DFT-r2SCAN predicts that Nb3CTe3 [P2_1/m, monoclinic] has an average QTAIM charge of Nb of 1.31 e, an average QTAIM charge of C of -1.91 e and an average QTAIM charge of Te of -0.67 e.
DFT-r2SCAN gives Cu2MgMnS4 [I-42m, tetragonal] an average QTAIM charge of Cu of 0.64 e, an average QTAIM charge of Mg of 1.67 e, an average QTAIM charge of Mn of 1.24 e and an average QTAIM charge of S of -1.05 e.
DFT-r2SCAN predicts that Sc6NiRh [I4/mmm, tetragonal] has an average QTAIM charge of Sc of 0.74 e, an average QTAIM charge of Ni of -1.91 e and an average QTAIM charge of Rh of -2.51 e.
r2SCAN+rVV10 predicts that C11H18EuI2N4O3 [P-1, triclinic] has an average QTAIM charge of N of -1.33 e, an average QTAIM charge of H of 0.15 e, an average QTAIM charge of Eu of 1.82 e, an average QTAIM charge of C of 0.52 e, an average QTAIM charge of O of -1.19 e and an average QTAIM charge of I of -0.70 e.
DFT-r2SCAN gives Mn3FePd12 [P4/mmm] an average QTAIM charge of Mn of 0.96 e, an average QTAIM charge of Fe of 0.85 e and an average QTAIM charge of Pd of -0.31 e.
DFT-r2SCAN gives LaRh2IrB [P4/mmm] an average QTAIM charge of La of 1.53 e, an average QTAIM charge of Rh of -0.36 e, an average QTAIM charge of Ir of -0.72 e and an average QTAIM charge of B of -0.09 e.
DFT-r2SCAN predicts that Sc2NiAs2 [P6_3mc, hexagonal] has an average QTAIM charge of Sc of 1.62 e, an average QTAIM charge of Ni of -0.41 e and an average QTAIM charge of As of -1.41 e.
DFT-r2SCAN predicts that Rb2Au3 [Immm, orthorhombic] has an average QTAIM charge of Rb of 0.75 e and an average QTAIM charge of Au of -0.50 e.
DFT-r2SCAN gives ThMoTe2O9 [C2/c, monoclinic] an average QTAIM charge of Th of 2.92 e, an average QTAIM charge of Mo of 2.74 e, an average QTAIM charge of Te of 2.45 e and an average QTAIM charge of O of -1.17 e.
DFT-r2SCAN predicts that La2Ru2Al [Immm, orthorhombic] has an average QTAIM charge of La of 1.23 e, an average QTAIM charge of Ru of -1.87 e and an average QTAIM charge of Al of 1.27 e.
DFT-r2SCAN predicts that YHf3Zr2N6 [C2/m] has an average QTAIM charge of Y of 1.82 e, an average QTAIM charge of Hf of 2.16 e, an average QTAIM charge of Zr of 1.80 e and an average QTAIM charge of N of -1.99 e.
DFT-r2SCAN predicts that Zr3Ta3FeGa2 [P-62m, hexagonal] has an average QTAIM charge of Zr of 1.28 e, an average QTAIM charge of Ta of 0.24 e, an average QTAIM charge of Fe of -1.67 e and an average QTAIM charge of Ga of -1.43 e.
r2SCAN+rVV10 predicts that Sc(NH3)(NH2)F2 [P2_1/c, monoclinic] has an average QTAIM charge of Sc of 2.16 e, an average QTAIM charge of N of -1.34 e, an average QTAIM charge of H of 0.42 e and an average QTAIM charge of F of -0.80 e.
DFT-r2SCAN predicts that V3Mo2Cr2 [C2/m, monoclinic] has an average QTAIM charge of V of 0.53 e, an average QTAIM charge of Mo of -0.70 e and an average QTAIM charge of Cr of -0.10 e.
r2SCAN+rVV10 gives SrCaZnSbAs [Cmc2_1, orthorhombic] an average QTAIM charge of Sr of 1.43 e, an average QTAIM charge of Ca of 1.38 e, an average QTAIM charge of Zn of 0.24 e, an average QTAIM charge of Sb of -1.44 e and an average QTAIM charge of As of -1.61 e.
r2SCAN+rVV10 predicts that C14H10ClN3Pt [C2/c, monoclinic] has an average QTAIM charge of Pt of 0.79 e, an average QTAIM charge of C of 0.19 e, an average QTAIM charge of N of -1.24 e, an average QTAIM charge of H of 0.08 e and an average QTAIM charge of Cl of -0.62 e.
r2SCAN+rVV10 predicts that C10H8N2O4S [P-1, triclinic] has an average QTAIM charge of C of 0.21 e, an average QTAIM charge of H of 0.25 e, an average QTAIM charge of O of -1.39 e, an average QTAIM charge of N of -1.27 e and an average QTAIM charge of S of 4.03 e.
r2SCAN+rVV10 predicts that InSnCl3 [R3c, rhombohedral] has an average QTAIM charge of In of 0.80 e, an average QTAIM charge of Sn of 1.30 e and an average QTAIM charge of Cl of -0.70 e.
r2SCAN+rVV10 gives K2AuSbCl6 [P1, triclinic] an average QTAIM charge of K of 0.88 e, an average QTAIM charge of Au of 0.32 e, an average QTAIM charge of Sb of 1.67 e and an average QTAIM charge of Cl of -0.62 e.
DFT-r2SCAN predicts that YMg3Co8 [R3m, rhombohedral] has an average QTAIM charge of Y of 1.49 e, an average QTAIM charge of Mg of 1.56 e and an average QTAIM charge of Co of -0.77 e.
DFT-r2SCAN predicts that La6Mg2CoRu [Fm-3m, cubic] has an average QTAIM charge of La of 0.86 e, an average QTAIM charge of Mg of -1.06 e, an average QTAIM charge of Co of -1.43 e and an average QTAIM charge of Ru of -1.64 e.
r2SCAN+rVV10 predicts that CsNa3Sr4Cl12 [Im-3, cubic] has an average QTAIM charge of Cs of 0.88 e, an average QTAIM charge of Na of 0.90 e, an average QTAIM charge of Sr of 1.63 e and an average QTAIM charge of Cl of -0.84 e.
DFT-r2SCAN gives Y2MgPt2 [P4/mbm, tetragonal] an average QTAIM charge of Y of 1.71 e, an average QTAIM charge of Mg of 1.18 e and an average QTAIM charge of Pt of -2.30 e.
DFT-r2SCAN gives La3Cu2 [P4/mbm, tetragonal] an average QTAIM charge of La of 0.83 e and an average QTAIM charge of Cu of -1.25 e.
r2SCAN+rVV10 predicts that S [P3221] has an average QTAIM charge of S of 0.00 e.
DFT-r2SCAN gives Ca2TeO5 [C2/c] an average QTAIM charge of Ca of 1.62 e, an average QTAIM charge of Te of 3.40 e and an average QTAIM charge of O of -1.33 e.
r2SCAN+U predicts that MnIn2O5 [Pnma, orthorhombic] has an average QTAIM charge of Mn of 2.04 e, an average QTAIM charge of In of 1.98 e and an average QTAIM charge of O of -1.20 e.
DFT-r2SCAN predicts that Ti2CoPt [P2/m, monoclinic] has an average QTAIM charge of Ti of 1.38 e, an average QTAIM charge of Co of -1.23 e and an average QTAIM charge of Pt of -1.52 e.
DFT-r2SCAN predicts that MoMn4Al [F-43m, cubic] has an average QTAIM charge of Mo of -0.07 e, an average QTAIM charge of Mn of -0.24 e and an average QTAIM charge of Al of 1.03 e.
DFT-r2SCAN predicts that Ca7Al3N2 [Cmmm, orthorhombic] has an average QTAIM charge of Ca of 1.33 e, an average QTAIM charge of Al of -1.71 e and an average QTAIM charge of N of -2.07 e.
DFT-r2SCAN predicts that Nb5VIr2 [P-4m2, tetragonal] has an average QTAIM charge of Nb of 0.76 e, an average QTAIM charge of V of 0.78 e and an average QTAIM charge of Ir of -2.29 e.
r2SCAN+rVV10 gives RbLaHgTe3 [Cmcm, orthorhombic] an average QTAIM charge of Rb of 0.80 e, an average QTAIM charge of La of 1.75 e, an average QTAIM charge of Hg of 0.00 e and an average QTAIM charge of Te of -0.85 e.